Computed values

At the DFT-LDA level, tetragonal CHN (at 6 GPa) (remark: without LO-TO splitting) shows a highest zone-center phonon of 2795 cm⁻¹.

According to HSE06 hybrid DFT, Na2BiIO6 (#225) (remark: doubtful: two programs disagree under PBEsol) has a formation energy of -0.99 eV per atom.

At the WC level, IrPt2Al2 intermetallic (#164) (at 10 GPa) shows a volume of 14.5 Å³ per atom.

According to HISS, NbW4Mo (C2/m) (remark: without LO-TO splitting) has a highest zone-center phonon of 291 cm⁻¹.